Calculated properties

| crystal | space group | theory | result |
|---|---|---|---|
| cubic RaPo | Fm-3m, no. 225 | HSE06 | calculated lowest direct bandgap 2.21 eV; bandgap calculated with spin–orbit coupling (SOC) 1.40 eV; calculated minimum direct band gap with spin-orbit coupling 1.40 eV |
| tetragonal TiNbSi2P2 | P4mm, no. 99 | r2SCAN | EFG V_zz (Ti) -1.43 ×10²¹ V/m²; asymmetry parameter η of the Ti EFG tensor 0.00; size of the Ti NMR quadrupolar coupling C_Q 8.57 MHz; highest NQR transition frequency for Ti 1.84 MHz; EFG V_zz (Nb) -3.19 ×10²¹ V/m²; asymmetry parameter η of the Nb EFG tensor 0.00 |